DFT results

## Zn₃In(010) (space group #63), 12.6 Å film
r²SCAN results
surface formation energy: 0.38 J/m2